First-principles data

Co2Si3Ti3 in Cmcm, orthorhombic, under uniaxial strain of +2.4% in the [010] direction, other dimensions fixed
functional: PET-OMat-S (machine-learned potential)
strain energy Es: 5.927 meV per atom
applied uniaxial stress (σ > 0 for tension): 5.657 GPa

Ge6Se5Te in C2/m, monoclinic
functional: HSE06
remark: doubtful: it includes the strain energy of another functional's geometry
heat of formation: -0.13 eV per atom